## GeH2(SiH3)-H + OH⁻ (aqueous Ge-H cleavage, SiGe cluster model), 3 additional explicit water molecules, 1 M etchant, direct pathway without adduct formation
DLPNO-CCSD(T)/CBS//B3LYP-D4 plus ωB97M-V/SMD solvation results
remark: this method missed its lab check
Gibbs free energy of association of the separated reactants into the reactant complex at 25 °C: 30.2 kJ mol⁻¹
intermediate free energy referenced to the free reactants (bond broken, entering group bonded to the centre, 25 °C): 124.5 kJ mol⁻¹
relative Gibbs energy of TS2 (hydrogen transfer, 25 °C, separated reactants as zero): 128.4 kJ mol⁻¹
ΔG(separated reactants → product complex) at 25 °C: 21.7 kJ mol⁻¹

## wet-chemical oxidation of the germanium–silicon bond in Ge(GeH3)2(OH)–SiH3 (SiGe cluster model) by aqueous peracetic acid, extra explicit H2O: 3, etchant: 1 mol/L, reaction type: multistep oxidation
LC-ωPBE-D3(BJ)/SMD//B3LYP-D4 results
remark: this method missed its lab check
Gibbs free energy of association of the separated reactants into the reactant complex at 25 °C: 13.0 kJ mol⁻¹
Gibbs energy of the uncleaved intermediate referenced to infinitely separated reactants at 25 °C: 60.5 kJ mol⁻¹
Gibbs energy of the second transition state relative to the separated reactants (Ge-O forms, Ge-Si breaks and O-O breaks, 25 °C): 87.3 kJ/mol
ΔG(separated reactants → product complex) at 25 °C: -428.0 kJ mol⁻¹

## the aqueous cleavage of the W-O bond of WO2(OH)-OWO2OH (a cluster model of WO3) by OH⁻, 4 further explicit waters, etchant at 1 mol/L, hydrolysis
PBE0-D3(BJ)/SMD//B3LYP-D4 results
remark: this method missed its lab check; includes the metal's uptake of water; the metal may hold too few waters; forms with a further bridge, which can be much lower, were left out
Gibbs free energy of association of the separated reactants into the reactant complex at 25 °C: -120.9 kJ mol⁻¹
G(TS) − ΣG(isolated reactants) for W–O bond cleavage at 25 °C: -87.1 kJ mol⁻¹
ΔG(separated reactants → product complex) at 25 °C: -102.3 kJ mol⁻¹

## aqueous cleavage of the Si-H bond of Si-H at a corner of a ten-atom cage cut from silicon and capped with H, as on a (111) face (a cluster model of silicon) by F⁻, 3 additional explicit water molecules, 1 M etchant, associative mechanism
r2SCAN-D4/SMD//B3LYP-D4 results
remark: this method missed its lab check
Gibbs free energy of association of the separated reactants into the reactant complex at 25 °C: 31.0 kJ mol⁻¹
free energy of the Si–F bond-forming transition state TS1 relative to the isolated reactants at 25 °C: 57.7 kJ mol⁻¹
Gibbs free energy of the first intermediate (adduct) relative to the separated reactants at 25 °C: 52.8 kJ mol⁻¹
G(TS2) − G(separated reactants) for the Si–H bond-breaking step at 25 °C: 127.1 kJ mol⁻¹
ΔG of the second intermediate vs. separated reactants (bond broken, new group bound to the center, 25 °C): 130.1 kJ mol⁻¹
Gibbs energy ΔG of transition state 3 (involving 2 hydrogen transfers) at 25 °C referenced to the reactants at infinite separation: 126.8 kJ mol⁻¹

## B–F bond rupture in [BF3-F]⁻ on reaction with OH⁻ under aqueous conditions, 3 additional explicit water molecules, 1 M etchant, direct pathway without adduct formation
PBE0-D3(BJ)/SMD//B3LYP-D4 results
remark: this method missed its lab check; continuum solvation is poor at so high a charge
Gibbs free energy of association of the separated reactants into the reactant complex at 25 °C: 35.9 kJ mol⁻¹
activation free energy with respect to the isolated reactants at 25 °C (B–F scission with B–O formation and H transfer): 199.0 kJ mol⁻¹
ΔG(separated reactants → product complex) at 25 °C: -4.6 kJ mol⁻¹

## oxidation of the Si–H bond in the silicon cluster model Si(SiH3)F2–H by aqueous H2O2, extra explicit H2O: 3, etchant: 1 mol/L, reaction type: multistep oxidation
LC-ωPBE-D3(BJ)/SMD//B3LYP-D4 results
remark: this method missed its lab check
Gibbs free energy of association of the separated reactants into the reactant complex at 25 °C: 27.8 kJ mol⁻¹
free energy of TS1 (Si–O formation with H transfer) relative to the isolated reactants at 25 °C: 33.1 kJ mol⁻¹
relative Gibbs energy of the intermediate adduct (25 °C, separated reactants taken as zero): 31.9 kJ mol⁻¹
ΔG‡ of TS2 for H transfer with O–H formation, Si–H cleavage and O–O cleavage at 25 °C, measured from the separated reactants: 116.1 kJ mol⁻¹
ΔG(separated reactants → product complex) at 25 °C: -440.5 kJ mol⁻¹

## F⁻ attack on a Sc(OH)F(H2O)-OSc(OH)2(H2O) cluster representing Sc2O3 with Sc–O bond rupture in aqueous medium, 3 extra explicit H2O, [etchant] = 1 M, incoming ligand coordinates to the metal first
PBE0-D3(BJ)/SMD//B3LYP-D4 results
remark: this method missed its lab check; includes the metal's uptake of water; the metal may hold too few waters; forms with a further bridge, which can be much lower, were left out
Gibbs free energy of association of the separated reactants into the reactant complex at 25 °C: -42.8 kJ mol⁻¹
free energy of the Sc–F bond-forming transition state TS1 relative to the isolated reactants at 25 °C: -2.9 kJ mol⁻¹
relative free energy of the pre-cleavage intermediate carrying a new non-aqua ligand on the metal (25 °C, sum of isolated reactants set to zero): -70.3 kJ mol⁻¹
G(TS2) − G(separated reactants) for the Sc–O bond-breaking step at 25 °C: -25.0 kJ mol⁻¹
ΔG(separated reactants → product complex) at 25 °C: -44.4 kJ mol⁻¹

## acidic Al–As hydrolysis (cluster: AlCl2(H2O)-AsH2, model for: AlAs, etchant: aq. H3O⁺), 3 additional explicit water molecules, 1 M etchant, hydrolysis
LC-ωPBE-D3(BJ)/SMD//B3LYP-D4 results
remark: this method missed its lab check; includes the metal's uptake of water; the metal may hold too few waters
Gibbs free energy of association of the separated reactants into the reactant complex at 25 °C: 20.6 kJ mol⁻¹
Gibbs free energy change from the isolated reactants to the first transition state, which involves hydrogen transfer, at 25 °C: 34.0 kJ mol⁻¹
free energy of the intermediate with respect to the isolated reactants at 25 °C (bond unbroken, no new group on the metal center except water): -63.1 kJ mol⁻¹
ΔG(separated reactants → product complex) at 25 °C: -70.2 kJ mol⁻¹

## aqueous-phase scission of the germanium–silicon bond in Ge(GeH3)2(OH)-SiH3 (a molecular model for SiGe) by HF, 3 additional explicit water molecules, 1 M etchant, direct pathway without adduct formation
LC-ωPBE-D3(BJ)/SMD//B3LYP-D4 results
remark: this method missed its lab check
Gibbs free energy of association of the separated reactants into the reactant complex at 25 °C: 16.3 kJ mol⁻¹
G(TS) − G(separated reactants) for Ge–F bond making, Ge–Si bond breaking and 2 H transfers at 25 °C: 163.9 kJ mol⁻¹
ΔG(separated reactants → product complex) at 25 °C: -4.2 kJ mol⁻¹

## aqueous-phase Si–N bond scission by HF + H3O⁺ in the SiCN model cluster Si(CH3)3-NHSiH3, with 3 extra waters treated explicitly, 1 mol L⁻¹ preassembled etchant, direct pathway involving no adduct
PBE0-D3(BJ)/SMD//B3LYP-D4 results
remark: this method missed its lab check
Gibbs free energy of association of the separated reactants into the reactant complex at 25 °C: -9.3 kJ mol⁻¹
activation free energy with respect to the isolated reactants at 25 °C (Si–N scission with Si–F formation and H transfer): 26.7 kJ mol⁻¹
ΔG(separated reactants → product complex) at 25 °C: -59.5 kJ mol⁻¹

## the aqueous cleavage of the Si-O bond of Si(OH)3-OB(OH)2 (a cluster model of borosilicate glass) by HF, 3 further explicit waters, etchant at 1 mol/L, associative path
ωB97M-V/C-PCM//B3LYP-D4 results
remark: this method missed its lab check
Gibbs free energy of association of the separated reactants into the reactant complex at 25 °C: 12.7 kJ mol⁻¹
free energy of the Si–F bond-forming transition state TS1 relative to the isolated reactants at 25 °C: 66.5 kJ mol⁻¹
Gibbs free energy of the first intermediate (adduct) relative to the separated reactants at 25 °C: 27.3 kJ mol⁻¹
G(INT2, adduct) − G(separated reactants) at 25 °C: 29.8 kJ mol⁻¹
ΔG(separated reactants → product complex) at 25 °C: -0.2 kJ mol⁻¹

## F⁻ attack on a Ti(OH)3-OTi(OH)3 cluster representing TiO2 with Ti–O bond rupture in aqueous medium, 3 extra explicit H2O, [etchant] = 1 M, incoming ligand coordinates to the metal first
ωB97M-V/SMD//B3LYP-D4 results
remark: this method missed its lab check; includes the metal's uptake of water; the metal may hold too few waters; forms with a further bridge, which can be much lower, were left out
Gibbs free energy of association of the separated reactants into the reactant complex at 25 °C: 11.0 kJ mol⁻¹
free energy of the Ti–F bond-forming transition state TS1 relative to the isolated reactants at 25 °C: 22.9 kJ mol⁻¹
relative free energy of the pre-cleavage intermediate carrying a new non-aqua ligand on the metal (25 °C, sum of isolated reactants set to zero): -13.9 kJ mol⁻¹
G(TS2) − G(separated reactants) for the Ti–O bond-breaking step at 25 °C: 29.9 kJ mol⁻¹
ΔG(separated reactants → product complex) at 25 °C: 20.5 kJ mol⁻¹

## Si–Si bond oxidation in SiH(SiH3)2-SiH3 (Si cluster model) by aqueous HO2⁻, extra explicit H2O: 3, etchant: 1 mol/L, reaction type: multistep oxidation
DLPNO-CCSD(T)/CBS//B3LYP-D4 plus ωB97M-V/SMD solvation results
remark: this method missed its lab check
Gibbs free energy of association of the separated reactants into the reactant complex at 25 °C: 28.5 kJ mol⁻¹
free energy of the Si–O bond-forming transition state TS1 relative to the isolated reactants at 25 °C: 35.8 kJ mol⁻¹
Gibbs energy of the uncleaved intermediate referenced to infinitely separated reactants at 25 °C: 18.2 kJ mol⁻¹
Gibbs free energy of TS2 (Si–O formation, Si–Si and O–O cleavage, H transfer) relative to the separated reactants at 25 °C: 36.1 kJ mol⁻¹
ΔG(separated reactants → product complex) at 25 °C: -486.8 kJ mol⁻¹

## the aqueous cleavage of the Ge-Ge bond of GeH(OH)2-GeH3 (a cluster model of germanium) by HF, 3 further explicit waters, etchant at 1 mol/L, associative path
LC-ωPBE-D3(BJ)/SMD//B3LYP-D4 results
remark: this method missed its lab check
Gibbs free energy of association of the separated reactants into the reactant complex at 25 °C: 19.3 kJ mol⁻¹
Gibbs free energy of the first intermediate (adduct) relative to the separated reactants at 25 °C: 60.8 kJ mol⁻¹
free energy of the second transition state (Ge–Ge bond breaking) with respect to the isolated reactants at 25 °C: 159.9 kJ mol⁻¹
ΔG of the second intermediate vs. separated reactants (bond broken, new group bound to the center, 25 °C): 149.4 kJ mol⁻¹
ΔG(separated reactants → product complex) at 25 °C: 4.5 kJ mol⁻¹

## the aqueous cleavage of the Si-H bond of SiH(SiH3)2-H (a cluster model of silicon) by OH⁻, 6 further explicit waters, etchant at 1 mol/L, associative path
PBE0-D3(BJ)/SMD//B3LYP-D4 results
remark: this method missed its lab check
Gibbs free energy of association of the separated reactants into the reactant complex at 25 °C: 25.4 kJ mol⁻¹
free energy of the Si–O bond-forming transition state TS1 relative to the isolated reactants at 25 °C: 53.1 kJ mol⁻¹
relative Gibbs energy of the intermediate adduct (25 °C, separated reactants taken as zero): 36.8 kJ mol⁻¹
G(TS2) − G(separated reactants) for the Si–H bond-breaking and H-transfer step at 25 °C: 63.5 kJ mol⁻¹
ΔG(separated reactants → product complex) at 25 °C: -47.9 kJ mol⁻¹

## Ti silicate Ti-O scission by HF2⁻ (Ti(OH)3-OSi(OH)3 cluster, aqueous phase), 3 extra explicit H2O, [etchant] = 1 M, incoming ligand coordinates to the metal first
PBE0-D3(BJ)/SMD//B3LYP-D4 results
remark: this method missed its lab check; includes the metal's uptake of water; the metal may hold too few waters; forms with a further bridge, which can be much lower, were left out
Gibbs free energy of association of the separated reactants into the reactant complex at 25 °C: -14.7 kJ mol⁻¹
free energy of the Ti–F bond-forming transition state TS1 relative to the isolated reactants at 25 °C: 6.3 kJ mol⁻¹
ΔG(INT1) at 25 °C relative to separated reactants (scissile bond intact, incoming non-water ligand coordinated to the metal): -29.7 kJ mol⁻¹
relative free energy of TS2 at 25 °C (Ti-F bond formation, separated reactants taken as zero): -8.5 kJ mol⁻¹
relative Gibbs energy ΔG of INT2 (bond uncleaved, incoming non-water group bound to the metal, 25 °C, separated reactants as zero): -50.3 kJ mol⁻¹
Gibbs energy ΔG of transition state 3 (involving 2 hydrogen transfers) at 25 °C referenced to the reactants at infinite separation: -5.1 kJ mol⁻¹

## Si(OSiH3)(OH)F–OSiH3 + H2O (aqueous Si–O cleavage assisted by H3PO4, SiO2 cluster model), 3 additional explicit water molecules, 1 M etchant, associative mechanism
LC-ωPBE-D3(BJ)/SMD//B3LYP-D4 results
remark: this method missed its lab check
Gibbs free energy of association of the separated reactants into the reactant complex at 25 °C: 17.0 kJ mol⁻¹
free energy of the Si–O bond-forming transition state TS1 relative to the isolated reactants at 25 °C: 66.0 kJ mol⁻¹
Gibbs free energy of the first intermediate (adduct) relative to the separated reactants at 25 °C: 41.1 kJ mol⁻¹
relative Gibbs energy of TS2 (hydrogen transfer, 25 °C, separated reactants as zero): 53.5 kJ mol⁻¹
G(INT2, adduct) − G(separated reactants) at 25 °C: 49.1 kJ mol⁻¹
free energy of adduct intermediate IM3 with respect to the isolated reactants at 25 °C: 58.4 kJ mol⁻¹

## aqueous hydrolysis of the silicon model compound Si(SiH3)(OH)F-SiH3 at the Si-Si bond, microsolvated by 3 additional waters, in pure water, associative channel
r2SCAN-D4/SMD//B3LYP-D4 results
remark: this method missed its lab check
Gibbs free energy of association of the separated reactants into the reactant complex at 25 °C: 7.9 kJ mol⁻¹
Gibbs energy change at 25 °C on going from the separated reactants to transition state 1 (Si-O formation accompanied by 2 H transfers): 47.4 kJ mol⁻¹
relative Gibbs energy of the intermediate adduct (25 °C, separated reactants taken as zero): 51.1 kJ mol⁻¹
ΔG(TS2) vs. separated reactants (Si–Si cleavage, 3 H transfers, 25 °C): 72.8 kJ mol⁻¹
ΔG(separated reactants → product complex) at 25 °C: -105.1 kJ mol⁻¹

## the aqueous cleavage of the Si-H bond of SiH(SiH3)2-H (a cluster model of silicon) by HF2⁻, 3 further explicit waters, etchant at 1 mol/L, associative path
ωB97M-V/C-PCM//B3LYP-D4 results
remark: this method missed its lab check
Gibbs free energy of association of the separated reactants into the reactant complex at 25 °C: 35.9 kJ mol⁻¹
Gibbs energy change at 25 °C on going from the separated reactants to transition state 1 (Si-F formation accompanied by 2 H transfers): 72.6 kJ mol⁻¹
relative Gibbs energy of the intermediate adduct (25 °C, separated reactants taken as zero): 65.2 kJ mol⁻¹
G(TS2) − G(separated reactants) for the Si–H bond-breaking and H-transfer step at 25 °C: 80.8 kJ mol⁻¹
ΔG(separated reactants → product complex) at 25 °C: -43.2 kJ mol⁻¹

## aqueous-phase scission of the silicon–oxygen bond in Si(OSiH3)2(OH)-OSiH3 (a molecular model for SiO2) by H3PO4, 3 additional explicit water molecules, 1 M etchant, associative mechanism
ωB97M-V/SMD//B3LYP-D4 results
remark: this method missed its lab check
Gibbs free energy of association of the separated reactants into the reactant complex at 25 °C: 24.5 kJ mol⁻¹
relative Gibbs energy of the intermediate adduct (25 °C, separated reactants taken as zero): 73.2 kJ mol⁻¹
G(TS2) − G(separated reactants) for the Si–O bond-breaking step at 25 °C: 74.6 kJ mol⁻¹
ΔG(separated reactants → product complex) at 25 °C: 32.6 kJ mol⁻¹

## aqueous-phase scission of the germanium–silicon bond in GeH(GeH3)2-SiH3 (a molecular model for SiGe) by HF, 3 additional explicit water molecules, 1 M etchant, direct pathway without adduct formation
ωB97M-V/C-PCM//B3LYP-D4 results
remark: this method missed its lab check
Gibbs free energy of association of the separated reactants into the reactant complex at 25 °C: 44.5 kJ mol⁻¹
activation free energy with respect to the isolated reactants at 25 °C (Ge–Si scission with Ge–F formation and H transfer): 224.0 kJ mol⁻¹
ΔG(separated reactants → product complex) at 25 °C: 42.8 kJ mol⁻¹

## the aqueous oxidation of the Si-Si bond of SiH2(OH)-Si(SiH3)(GeH3)2 (a cluster model of SiGe) by peracetic acid, 3 further explicit waters, etchant at 1 mol/L, multistep oxidation
r2SCAN-D4/SMD//B3LYP-D4 results
remark: this method missed its lab check
Gibbs free energy of association of the separated reactants into the reactant complex at 25 °C: 21.1 kJ mol⁻¹
free energy of TS1 (Si–O formation with H transfer) relative to the isolated reactants at 25 °C: 73.4 kJ mol⁻¹
relative Gibbs energy of the intermediate adduct (25 °C, separated reactants taken as zero): 52.1 kJ mol⁻¹
Gibbs energy at 25 °C of the 2nd TS (forming bond Si–O, breaking bonds Si–Si and O–O) minus that of the separated reactants: 41.8 kJ mol⁻¹
ΔG(separated reactants → product complex) at 25 °C: -475.1 kJ mol⁻¹

## aqueous cleavage of the Si-H bond of Si(OSiH3)(SiH3)(OH)-H (a cluster model of silicon with oxygen) by HF, 3 additional explicit water molecules, 1 M etchant, associative mechanism
DLPNO-CCSD(T)/CBS//B3LYP-D4 plus ωB97M-V/SMD solvation results
remark: this method missed its lab check
Gibbs free energy of association of the separated reactants into the reactant complex at 25 °C: 24.2 kJ mol⁻¹
Gibbs energy change at 25 °C on going from the separated reactants to transition state 1 (Si-F formation accompanied by 3 H transfers): 69.2 kJ mol⁻¹
relative Gibbs energy of the intermediate adduct (25 °C, separated reactants taken as zero): 21.2 kJ mol⁻¹
ΔG(TS2) vs. separated reactants (Si-H breaks, 3 H transfers, 25 °C): 79.4 kJ mol⁻¹
ΔG(separated reactants → product complex) at 25 °C: -87.5 kJ mol⁻¹

## aqueous reaction of water with the SiGeSn model cluster SiH2(OH)-SnH3 that breaks the Si–Sn bond, microsolvated by 3 additional waters, in pure water, direct adduct-free channel
DLPNO-CCSD(T)/CBS//B3LYP-D4 plus ωB97M-V/SMD solvation results
remark: this method missed its lab check
Gibbs free energy of association of the separated reactants into the reactant complex at 25 °C: 18.6 kJ mol⁻¹
free energy of activation for the first step (Si–O bond formation with Si–Sn bond scission and H transfer) measured from the separated reactants at 25 °C: 65.3 kJ mol⁻¹
intermediate free energy referenced to the free reactants (bond broken, entering group bonded to the centre, 25 °C): 35.7 kJ mol⁻¹
relative Gibbs energy of TS2 (hydrogen transfer, 25 °C, separated reactants as zero): 41.5 kJ mol⁻¹
ΔG(separated reactants → product complex) at 25 °C: -65.6 kJ mol⁻¹

## aqueous-phase scission of the silicon–oxygen bond in Si(OH)3-OSiH3 (a molecular model for SiO2) by the HF2⁻ ion, 3 additional explicit water molecules, 1 M etchant, associative mechanism
ωB97M-V/C-PCM//B3LYP-D4 results
remark: this method missed its lab check
Gibbs free energy of association of the separated reactants into the reactant complex at 25 °C: 18.9 kJ mol⁻¹
free energy of TS1 (Si–F formation with H transfer) relative to the isolated reactants at 25 °C: 46.0 kJ mol⁻¹
relative Gibbs energy of the intermediate adduct (25 °C, separated reactants taken as zero): 30.8 kJ mol⁻¹
ΔG(TS2, Si–O cleavage + H transfer) vs. separated reactants at 25 °C: 41.6 kJ mol⁻¹
ΔG(separated reactants → product complex) at 25 °C: 6.2 kJ mol⁻¹

## the aqueous cleavage of the P-O bond of PO(OH)2-OPO(OH)2 (a cluster model of phosphosilicate glass) by F⁻, 3 further explicit waters, etchant at 1 mol/L, associative path
PBE0-D3(BJ)/SMD//B3LYP-D4 results
remark: this method missed its lab check
Gibbs free energy of association of the separated reactants into the reactant complex at 25 °C: -60.6 kJ mol⁻¹
free energy of TS1 (P–F formation with H transfer) relative to the isolated reactants at 25 °C: 30.2 kJ mol⁻¹
relative Gibbs energy of the intermediate adduct (25 °C, separated reactants taken as zero): -0.4 kJ mol⁻¹
Gibbs free energy of TS2 (P–O bond cleavage with 2 H transfers) relative to the separated reactants at 25 °C: 6.0 kJ mol⁻¹
ΔG(separated reactants → product complex) at 25 °C: -90.0 kJ mol⁻¹

## the aqueous cleavage of the Si-O bond of Si(OSiH3)3-OH (a cluster model of SiO2) by OH⁻, 3 further explicit waters, etchant at 1 mol/L, associative path
LC-ωPBE-D3(BJ)/SMD//B3LYP-D4 results
remark: this method missed its lab check
Gibbs free energy of association of the separated reactants into the reactant complex at 25 °C: -18.7 kJ mol⁻¹
Gibbs energy change at 25 °C on going from the separated reactants to transition state 1 (Si-O formation accompanied by 2 H transfers): 54.6 kJ mol⁻¹
relative Gibbs energy of the intermediate adduct (25 °C, separated reactants taken as zero): 3.9 kJ mol⁻¹
Gibbs free energy of TS2 (Si–O bond cleavage with 2 H transfers) relative to the separated reactants at 25 °C: 54.5 kJ mol⁻¹
ΔG(separated reactants → product complex) at 25 °C: -20.5 kJ mol⁻¹

## rupture of the Si–N linkage of Si(NH2)3–NHSi(OH)3 (a molecular model of silicon nitride) on reaction with the F⁻ ion in water, 3 additional explicit water molecules, 1 M etchant, associative mechanism
PBE0-D3(BJ)/SMD//B3LYP-D4 results
remark: this method missed its lab check
Gibbs free energy of association of the separated reactants into the reactant complex at 25 °C: 15.1 kJ mol⁻¹
free energy of the Si–F bond-forming transition state TS1 relative to the isolated reactants at 25 °C: 52.2 kJ mol⁻¹
Gibbs free energy of the first intermediate (adduct) relative to the separated reactants at 25 °C: 38.5 kJ mol⁻¹
G(INT2, adduct) − G(separated reactants) at 25 °C: 6.1 kJ mol⁻¹
ΔG(separated reactants → H-transfer TS3) at 25 °C: 40.6 kJ mol⁻¹
free energy of adduct intermediate IM3 with respect to the isolated reactants at 25 °C: 31.8 kJ mol⁻¹

## F⁻ attack on a Si(OSiH3)3-OH cluster representing SiO2 with Si–O bond rupture in aqueous medium, 3 additional explicit water molecules, 1 M etchant, associative mechanism
ωB97M-V/SMD//B3LYP-D4 results
remark: this method missed its lab check
Gibbs free energy of association of the separated reactants into the reactant complex at 25 °C: 21.7 kJ mol⁻¹
free energy of the Si–F bond-forming transition state TS1 relative to the isolated reactants at 25 °C: 43.0 kJ mol⁻¹
relative Gibbs energy of the intermediate adduct (25 °C, separated reactants taken as zero): 26.1 kJ mol⁻¹
ΔG(TS2, Si–O cleavage + H transfer) vs. separated reactants at 25 °C: 90.3 kJ mol⁻¹
ΔG(separated reactants → product complex) at 25 °C: 22.7 kJ mol⁻¹

## aqueous-phase scission of the molybdenum–oxygen bond in MoO2(OH)-OMoO2OH (a molecular model for MoO3) by the H2PO4⁻ ion, 3 extra explicit H2O, [etchant] = 1 M, incoming ligand coordinates to the metal first
PBE0-D3(BJ)/SMD//B3LYP-D4 results
remark: this method missed its lab check; includes the metal's uptake of water; the metal may hold too few waters; forms with a further bridge, which can be much lower, were left out
Gibbs free energy of association of the separated reactants into the reactant complex at 25 °C: -50.9 kJ mol⁻¹
free energy of TS1 (Mo–O formation with H transfer) relative to the isolated reactants at 25 °C: -43.2 kJ mol⁻¹
relative free energy of the pre-cleavage intermediate carrying a new non-aqua ligand on the metal (25 °C, sum of isolated reactants set to zero): -50.4 kJ mol⁻¹
ΔG(separated reactants → product complex) at 25 °C: -45.0 kJ mol⁻¹

## aqueous oxidation of the Ge-Ge bond of GeH3-GeH3 (a cluster model of germanium) by HO2⁻, single-step oxidation in 1 M etchant, 3 extra water molecules treated explicitly
ωB97M-V/C-PCM//B3LYP-D4 results
remark: this method missed its lab check
Gibbs free energy of association of the separated reactants into the reactant complex at 25 °C: 28.6 kJ mol⁻¹
ΔG(separated reactants → product complex) at 25 °C: -325.3 kJ mol⁻¹

## Si–H bond oxidation by peracetic acid (PAA) in water for the Si(GeH3)2(OH)-H cluster model of SiGe, extra explicit H2O: 3, etchant: 1 mol/L, reaction type: multistep oxidation
r2SCAN-D4/SMD//B3LYP-D4 results
remark: this method missed its lab check
Gibbs free energy of association of the separated reactants into the reactant complex at 25 °C: 19.7 kJ mol⁻¹
Gibbs energy change at 25 °C on going from the separated reactants to transition state 1 (Si-O formation accompanied by 2 H transfers): 57.5 kJ mol⁻¹
Gibbs free energy of the first intermediate (adduct) relative to the separated reactants at 25 °C: 52.7 kJ mol⁻¹
relative Gibbs energy of TS2 (2 H transfers, 25 °C, separated reactants = 0): 57.1 kJ mol⁻¹
G(INT2, adduct) − G(separated reactants) at 25 °C: 34.1 kJ mol⁻¹
Gibbs energy of the third transition state relative to the separated reactants (H-O forms, Si-H breaks, O-O breaks and 3 H transfers, 25 °C): 54.6 kJ/mol